InSe, free-standing 2D crystal by DFT (PBEsol) => ionisation energy 5.4 eV
SnAsSe3, sheet, +1.2% uniaxial strain in its plane, at right angles to a shortest lattice vector by DFT (PBEsol) => ionisation energy 5.1 eV
W3S4Se2, free-standing 2D crystal, in-plane ε_xx = ε_yy = +3% by hybrid DFT (HSE06) (remark: doubtful) => ionisation energy 5.6 eV
CrCl3, sheet, -1.5% biaxial strain in its plane by MS2 => ionisation energy 7.2 eV
In2TeSe, free-standing 2D crystal by hybrid DFT (HSE06) (remark: doubtful) => ionisation energy 5.8 eV
VS2, free-standing 2D crystal, in-plane ε_xx = ε_yy = +3% by hybrid DFT (HSE06) => ionisation energy 6.8 eV
MoW3S2Se6, sheet, +2% biaxial strain in its plane by r2SCAN+rVV10 (remark: doubtful) => ionisation energy 5.7 eV
Bi2InSbTe6, sheet by HSE03 (remark: doubtful) => ionisation energy 5.4 eV
YLuCl6, free-standing 2D crystal by DFT (PBEsol) => ionisation energy 8.3 eV
PbO, free-standing 2D crystal, with the lattice vectors of SnO by DFT (PBE) => ionisation energy 4.8 eV
MoTe2, sheet, -1% biaxial strain in its plane by hybrid DFT (HSE06) => ionisation energy 5.2 eV
In5GaSe6, free-standing 2D crystal, in-plane ε_xx = ε_yy = +1.5% by DFT (PBEsol) (remark: doubtful) => ionisation energy 5.9 eV
W2S3Se, sheet, +3% biaxial strain in its plane by DFT (PBEsol) (remark: doubtful) => ionisation energy 5.3 eV
BiSb3Te6, sheet, +2% biaxial strain in its plane by RPBE+D3 => ionisation energy 4.9 eV
In2SeS, free-standing 2D crystal by optB88-vdW (remark: doubtful) => ionisation energy 6.2 eV
BiSbSTe2, free-standing 2D crystal by DFT-LDA (remark: doubtful) => ionisation energy 5.4 eV
BiSbTe3, free-standing 2D crystal, uniaxially strained in-plane by -0.75%, normal to a shortest lattice vector by TPSS => ionisation energy 5.1 eV
ZrNBr, free-standing 2D crystal, in-plane ε_xx = ε_yy = -2% by DFT (PBEsol) => ionisation energy 6.2 eV
AlP, free-standing 2D crystal by DFT (PBEsol) => ionisation energy 5.5 eV
In6Se5S, free-standing 2D crystal, in-plane ε_xx = ε_yy = -2.4% by DFT-LDA => ionisation energy 6.3 eV
Bi2Te3, free-standing 2D crystal by revTPSS => ionisation energy 5.5 eV
Ga2SeS, free-standing 2D crystal by HSE06@PBE (remark: doubtful) => ionisation energy 6.6 eV
MoSeTe, free-standing 2D crystal by hybrid DFT (HSE06) (remark: doubtful) => ionisation energy 5.9 eV
TiSn2S6, free-standing 2D crystal, in-plane ε_xx = ε_yy = -1.5% by DFT-LDA => ionisation energy 6.3 eV
InS, free-standing 2D crystal, uniaxially strained in-plane by +1.6%, normal to a shortest lattice vector by DFT (PBEsol) => ionisation energy 6.3 eV
AlN, free-standing 2D crystal, uniaxially strained by +0.8% along a shortest lattice vector by DFT (PBEsol) => ionisation energy 5.4 eV
WMoS4, sheet by DFT-LDA => ionisation energy 6.1 eV
NiI2, sheet by hybrid DFT (HSE06) => ionisation energy 6.4 eV
Mo2SSe3, sheet by DFT (r2SCAN) (remark: doubtful) => ionisation energy 5.5 eV
Ge2S3Se, free-standing 2D crystal by HSEsol (remark: doubtful: the step to a band edge, which was taken from another method's bands, may not hold here) => ionisation energy 6.3 eV
SbVC2, free-standing 2D crystal, in-plane ε_xx = ε_yy = -1.2% by DFT (r2SCAN) (remark: doubtful) => ionisation energy 6.1 eV
Sb2Se2Te, free-standing 2D crystal, in-plane ε_xx = ε_yy = -1.5% by LAK (remark: doubtful) => ionisation energy 5.6 eV